SiMe3(NMe2) adsorbed on bare β-Si3N4(0001), molecular adsorption, coverage 0.67 nm⁻² by HSE06-D3//r²SCAN+rVV10 (remark: not checked against measurements; the surface is metastable, as it has a lower form; at best metastable, as a reacted form is lower in r2SCAN+rVV10) → E_ads (negative for stable adsorption) -2.62 eV
zinc-blende Si₀.₅Ge₀.₅, palladium on the silicon site, chemically ordered alloy, total spin moment of 1 μ_B in the +1 charge state and 0 μ_B in the 0 charge state by HISS (remark: the same atoms are lower as another defect; the spin is unsure; a lower electronic state was found; other motions may carry the capture; the carrier changes its orbital on the way; such barriers missed their lab check, and real ones can be far lower) → Marcus barrier for electron capture in charge state +1 0.81 eV
bixbyite In₂O₃ (Ia3̄), strontium on the indium site, -1 charge state on the S₆ indium site, excluding phonon scattering by free carriers by r²SCAN + T-matrix and Boltzmann transport (remark: this method missed its lab check on dopants that give free carriers; the defect's scattering is probably a little low) → lattice thermal conductivity at 300 K for a defect concentration of 1 × 10¹⁷ cm⁻³ 13.4 W/(m K), κ_lat(300 K) at a defect concentration of 1×10¹⁸ cm⁻³ 13.4 W/(m K), phonon thermal conductivity at 300 K and a defect density of 1 × 10¹⁹ cm⁻³ 13.2 W/(m K), lattice thermal conductivity (LTC) with 1 × 10^20 defects/cm^3 at T = 300 K 12.1 W/(m K), κ_L at 300 K with 1 × 10²¹ defects/cm³ 8.95 W/(m K)
polar orthorhombic (Pca21) ZrO2 with Ti on 3.12% of the cation sites, stress-free, one quasi-random Zr31TiO64 cell by r²SCAN+rVV10 → cell volume normalized per cation site 33.75 Å³, mean anion polar displacement (fluorite reference) 0.284 Å
an O vacancy near the interface of orthorhombic Hf0.5Zr0.5O2(100) on amorphous SiO2, 5.0 Å into the amorphous SiO2 from interface 1, total charge 0, reaction: Si-Si + H2O → Si-OH + H-Si by r²SCAN+rVV10 (remark: one path at one site in one model; may include a change elsewhere in the stack; not checked against measurements) → transition-state energy, E_TS, with the bare neutral site and H₂O in the gas phase as the energy zero 0.66 eV
reaction of adsorbed Mo(NH)Cl to form adsorbed Mo(HCl)N at the molybdenum/nitrogen-terminated (001) face of beta-phase Mo₂N by r²SCAN+rVV10//rev-vdW-DF2 (remark: the same calculation in rev-vdW-DF2 missed its lab check; a lower path, on which other bonds change too, may exist; a much lower path may exist) → activation barrier relative to the adsorbed reactant 3.38 eV
interstitial O at the Σ3 (111)[1-10] symmetric tilt grain boundary in CsCl-type NiAl, 1.76 solute atoms per nm² by r2SCAN (remark: not checked against measurements) → segregation energy relative to the equivalent site in bulk NiAl (negative if bound), most stable site -1.41 eV
SiO2 on Si0.75Ge0.25(110) strained to Si, Si atom (bonded to 2 O at 1.61 to 1.62 Å and 2 Si at 2.31 to 2.35 Å; bonded to the added O; 0.8 Å into the Si0.75Ge0.25 from the interface) at interstitial O (charge 0; 0.3 Å into the Si0.75Ge0.25 from the interface) in a stack by PBEsol ΔSCF on HSE06 geometries (remark: atoms' shifts narrowly missed their lab check; one small model of the interface; the frozen core made Si's shifts 12% too large in test molecules) → Si 2p core-level shift relative to the same atom in the defect-free structure 0.58 eV, ΔE_B^initial(Si 2p) vs. the same atom without the defect 0.19 eV, contribution of final-state screening to the silicon 2p XPS shift compared with the same atom without the defect 0.39 eV
GaN (space group P63mc) doped with 2.7×10²¹ cm⁻³ Be (6.25% of the Ga sublattice), non-SOC calculation, ordered array of neutral impurities, host at its undoped r2SCAN lattice constants by TASK on r²SCAN geometries (remark: not checked against measurements) → Fermi level depth below the valence band maximum (undoped host, rigid-band approximation, same hole concentration) 0.276 eV, electronic density of states at E_F from the undoped band structure, held rigid with the same number of valence band holes 1.5e+22 per eV per cm³
low-density a-InGaZnO₄ model with ρ = 5.24 g·cm⁻³, O atom (bonded to 2 Ga and 2 Zn; 2.96 Å from the defect) at interstitial H (charge -1; as H on metal; nearest metals In at 1.7 Å, Ga at 2.7 Å, Zn at 3.0 Å, Zn at 3.3 Å and Ga at 3.5 Å) by LAK on r²SCAN geometries (remark: such values missed their lab check; a learned potential made the glass; usually not the lowest form at this charge) → ¹⁷O quadrupole coupling C_Q (eQV_zz/h) -2.55 MHz
Sc/Nb co-doped tetragonal HfO₂ (P42/nmc) with 12.5% Sc and 12.5% Nb on the cation sites, zero stress, one Hf₂₄Sc₄Nb₄O₆₄ special quasirandom structure (SQS) by HSE06 (remark: not checked against measurements; the tetragonal cell is distorted, and is tetragonal only on average) → shortest lattice parameter of the pseudocubic cell 5.049 Å, length of the middle pseudocubic axis 5.060 Å, longest pseudocubic lattice parameter 5.224 Å
reaction Co(acac)3(g) + 2 SiH4(g) → CoSi2(s) + 2 CH3CCH(g) + 3 CH2CO(g) + 3 CO(g) + 15/2 H2(g), acac: acetylacetonate by rev-vdW-DF2 (remark: this method missed its lab check, putting depositions too far uphill) → electronic energy change of the reaction, ΔE 11.75 eV, ΔG_rxn (200 °C, each gas at 1 bar) 1.32 eV, ΔG_rxn (300 °C, each gas at 1 bar) -0.52 eV, ΔG_rxn (400 °C, each gas at 1 bar) -2.37 eV